1. rhombohedral Sc5SiTe4 [R-3m]: PBEsol ρ 5.36 g cm⁻³, energy above the convex hull of competing phases 22 meV/atom, electronic DOS g(E_F) 0.56 per eV per atom
2. rhombohedral TaHfC2 (01-18) surface [R-3m]: r²SCAN adsorption energy of CO calculated with the r²SCAN functional -0.953 eV